DFT results

[r²SCAN] Ti₆SnSb (#200): interband imaginary permittivity ε″ at 0.5 eV = 44, interband imaginary permittivity ε″ at 0.75 eV = 49, interband imaginary permittivity ε″ at 1 eV = 36, interband imaginary permittivity ε″ at 1.25 eV = 29, interband imaginary permittivity ε″ at 1.5 eV = 28, interband imaginary permittivity ε″ at 2 eV = 22
[r²SCAN] Ca₂YZn₂ (#127): interband imaginary permittivity ε″ at 3 eV = 4.0, interband imaginary permittivity ε″ at 5 eV = 3.8
[r²SCAN] Mg₂PdAu (#123): interband imaginary permittivity ε″ at 3 eV = 5.5, interband imaginary permittivity ε″ at 5 eV = 2.6
[r²SCAN] C36 TiCr₂: interband imaginary permittivity ε″ at 3 eV = 22, interband imaginary permittivity ε″ at 5 eV = 9.0
[r²SCAN] YZr₂Ir₂In₃ (#38): interband imaginary permittivity ε″ at 0.5 eV = 68, interband imaginary permittivity ε″ at 0.75 eV = 46, interband imaginary permittivity ε″ at 1 eV = 37, interband imaginary permittivity ε″ at 1.25 eV = 35, interband imaginary permittivity ε″ at 1.5 eV = 31, interband imaginary permittivity ε″ at 2 eV = 22
[r²SCAN] LaRuB₄ (#55): interband imaginary permittivity ε″ at 0.5 eV = 20, interband imaginary permittivity ε″ at 0.75 eV = 16, interband imaginary permittivity ε″ at 1 eV = 15, interband imaginary permittivity ε″ at 1.25 eV = 15, interband imaginary permittivity ε″ at 1.5 eV = 13, interband imaginary permittivity ε″ at 2 eV = 15
[r²SCAN] Ti₆SnBi₂ (#189): interband imaginary permittivity ε″ at 0.5 eV = 54, interband imaginary permittivity ε″ at 0.75 eV = 50, interband imaginary permittivity ε″ at 1 eV = 41, interband imaginary permittivity ε″ at 1.25 eV = 39, interband imaginary permittivity ε″ at 1.5 eV = 32, interband imaginary permittivity ε″ at 2 eV = 13
[r²SCAN] CuAg₈ (#12): interband imaginary permittivity ε″ at 3 eV = 1.6, interband imaginary permittivity ε″ at 5 eV = 4.0
[r²SCAN] YAg2Al2 (P4/nmm): interband imaginary permittivity ε″ at 3 eV = 10, interband imaginary permittivity ε″ at 5 eV = 6.3
[r²SCAN] CaPtAu₃ (#63): interband imaginary permittivity ε″ at 0.5 eV = 43, interband imaginary permittivity ε″ at 0.75 eV = 29, interband imaginary permittivity ε″ at 1 eV = 23, interband imaginary permittivity ε″ at 1.25 eV = 19, interband imaginary permittivity ε″ at 1.5 eV = 23, interband imaginary permittivity ε″ at 2 eV = 17
[r²SCAN] Ti₄ZnAl₅ (#83): interband imaginary permittivity ε″ at 0.5 eV = 77, interband imaginary permittivity ε″ at 0.75 eV = 43, interband imaginary permittivity ε″ at 1 eV = 35, interband imaginary permittivity ε″ at 1.25 eV = 29, interband imaginary permittivity ε″ at 1.5 eV = 26, interband imaginary permittivity ε″ at 2 eV = 19
[r²SCAN] YB₂C (#135): interband imaginary permittivity ε″ at 0.5 eV = 99, interband imaginary permittivity ε″ at 0.75 eV = 27, interband imaginary permittivity ε″ at 1 eV = 20, interband imaginary permittivity ε″ at 1.25 eV = 15, interband imaginary permittivity ε″ at 1.5 eV = 12, interband imaginary permittivity ε″ at 2 eV = 7.0
[r²SCAN] La2Zn15In2 (R-3m): interband imaginary permittivity ε″ at 0.5 eV = 60, interband imaginary permittivity ε″ at 0.75 eV = 48, interband imaginary permittivity ε″ at 1 eV = 49, interband imaginary permittivity ε″ at 1.25 eV = 47, interband imaginary permittivity ε″ at 1.5 eV = 48, interband imaginary permittivity ε″ at 2 eV = 42
[r²SCAN] MgAl₂ (#141): interband imaginary permittivity ε″ at 3 eV = 6.7, interband imaginary permittivity ε″ at 5 eV = 1.4
[r²SCAN] LaYBiO₂ (#107): interband imaginary permittivity ε″ at 3 eV = 2.2, interband imaginary permittivity ε″ at 5 eV = 7.1
[r²SCAN] YFe2Si2B (P4/mmm): interband imaginary permittivity ε″ at 0.5 eV = 30, interband imaginary permittivity ε″ at 0.75 eV = 28, interband imaginary permittivity ε″ at 1 eV = 24, interband imaginary permittivity ε″ at 1.25 eV = 25, interband imaginary permittivity ε″ at 1.5 eV = 22, interband imaginary permittivity ε″ at 2 eV = 16
[r²SCAN] ZrTi₂Ir₂In₃ (#38): interband imaginary permittivity ε″ at 3 eV = 18, interband imaginary permittivity ε″ at 5 eV = 12
[r²SCAN] Sr₂Sn₃Ge (#25): interband imaginary permittivity ε″ at 3 eV = 10, interband imaginary permittivity ε″ at 5 eV = 5.6
[r²SCAN] Zr2AlB2 (Cmmm): interband imaginary permittivity ε″ at 3 eV = 17, interband imaginary permittivity ε″ at 5 eV = 11
[r²SCAN] ZrV₈W₃ (#156): interband imaginary permittivity ε″ at 0.5 eV = 55, interband imaginary permittivity ε″ at 0.75 eV = 45, interband imaginary permittivity ε″ at 1 eV = 51, interband imaginary permittivity ε″ at 1.25 eV = 45, interband imaginary permittivity ε″ at 1.5 eV = 43, interband imaginary permittivity ε″ at 2 eV = 36
[r²SCAN] Ba₃Co₄Si₁₆ (#139): interband imaginary permittivity ε″ at 0.5 eV = 83, interband imaginary permittivity ε″ at 0.75 eV = 72, interband imaginary permittivity ε″ at 1 eV = 44, interband imaginary permittivity ε″ at 1.25 eV = 23, interband imaginary permittivity ε″ at 1.5 eV = 23, interband imaginary permittivity ε″ at 2 eV = 20
[r²SCAN] Ta3W2Rh (P4/mmm): interband imaginary permittivity ε″ at 3 eV = 15, interband imaginary permittivity ε″ at 5 eV = 17
[r²SCAN] MgAg₄Ga₂ (#139): interband imaginary permittivity ε″ at 3 eV = 4.8, interband imaginary permittivity ε″ at 5 eV = 3.1
[r²SCAN] YSc₂GaO (#123): interband imaginary permittivity ε″ at 0.5 eV = 1.3, interband imaginary permittivity ε″ at 0.75 eV = 13, interband imaginary permittivity ε″ at 1 eV = 16, interband imaginary permittivity ε″ at 1.25 eV = 17, interband imaginary permittivity ε″ at 1.5 eV = 25, interband imaginary permittivity ε″ at 2 eV = 24
[r²SCAN] LaPdPt2Ga2 (Cmmm): interband imaginary permittivity ε″ at 3 eV = 7.9, interband imaginary permittivity ε″ at 5 eV = 10
[r²SCAN] ZrRh₂Cu (#123): interband imaginary permittivity ε″ at 0.5 eV = 27, interband imaginary permittivity ε″ at 0.75 eV = 24, interband imaginary permittivity ε″ at 1 eV = 27, interband imaginary permittivity ε″ at 1.25 eV = 17, interband imaginary permittivity ε″ at 1.5 eV = 15, interband imaginary permittivity ε″ at 2 eV = 27
[r²SCAN] Ca₂SnSbN (#123): interband imaginary permittivity ε″ at 3 eV = 9.2, interband imaginary permittivity ε″ at 5 eV = 8.0
[r²SCAN] Ta3Si (Pnma): interband imaginary permittivity ε″ at 3 eV = 19, interband imaginary permittivity ε″ at 5 eV = 12
[r²SCAN] TiSnSe2 (R-3m): interband imaginary permittivity ε″ at 3 eV = 7.8, interband imaginary permittivity ε″ at 5 eV = 7.4
[r²SCAN] Sr₂MgPt₄Zn₃ (#115): interband imaginary permittivity ε″ at 0.5 eV = 36, interband imaginary permittivity ε″ at 0.75 eV = 41, interband imaginary permittivity ε″ at 1 eV = 46, interband imaginary permittivity ε″ at 1.25 eV = 36, interband imaginary permittivity ε″ at 1.5 eV = 25, interband imaginary permittivity ε″ at 2 eV = 17
[r²SCAN] FeZn₃ (#194): interband imaginary permittivity ε″ at 3 eV = 18, interband imaginary permittivity ε″ at 5 eV = 10
[r²SCAN] LaY₃Pt₂ (#26): interband imaginary permittivity ε″ at 3 eV = 7.7, interband imaginary permittivity ε″ at 5 eV = 10